[r²SCAN+rVV10] La3SiBr3 (I4132): real relative permittivity (n² − k²) at 633 nm = 3.1, ε″(633 nm) = 3.3
[r²SCAN] Pt2MgScBa (#119): real relative permittivity (n² − k²) at 633 nm = -3.6, ε″(633 nm) = 13
[r²SCAN] YBi2F11 (Ibam): real relative permittivity (n² − k²) at 633 nm = 1.5, ε″(633 nm) = 0.03
[r²SCAN] B2 MgLa: real relative permittivity (n² − k²) at 633 nm = -9.7, ε″(633 nm) = 18
[r²SCAN] Sn4Au2Ca3 (#12): real relative permittivity (n² − k²) at 633 nm = -1.1, ε″(633 nm) = 27
[r²SCAN] RhMn2Ge (#216): real relative permittivity (n² − k²) at 633 nm = 3.6, ε″(633 nm) = 15
[r²SCAN] Ga5Pd5Y2 (#47): real relative permittivity (n² − k²) at 633 nm = -5.2, ε″(633 nm) = 9.0
[r²SCAN] PdTi3N (#74): real relative permittivity (n² − k²) at 633 nm = 2.9, ε″(633 nm) = 21
[r²SCAN] Al4Ga3V2 (#12): real relative permittivity (n² − k²) at 633 nm = 17, ε″(633 nm) = 33
[r²SCAN] AgPd3Y4 (#25): real relative permittivity (n² − k²) at 633 nm = -3.7, ε″(633 nm) = 14
[r²SCAN] AgPt4Pd2 (#12): real relative permittivity (n² − k²) at 633 nm = -21, ε″(633 nm) = 21
[r²SCAN] Rh2SrSb2 (#12): real relative permittivity (n² − k²) at 633 nm = 1.2, ε″(633 nm) = 16
[r²SCAN] Sn6Mg5Ca (#71): real relative permittivity (n² − k²) at 633 nm = -10, ε″(633 nm) = 15
[r²SCAN] Sc3Ru3GeP2 (P-62m): real relative permittivity (n² − k²) at 633 nm = 4.6, ε″(633 nm) = 21
[r²SCAN] BaPt2Zn3 (P6/mmm): real relative permittivity (n² − k²) at 633 nm = -9.1, ε″(633 nm) = 9.0
[r²SCAN] Zn4AuCa (#63): real relative permittivity (n² − k²) at 633 nm = -23, ε″(633 nm) = 14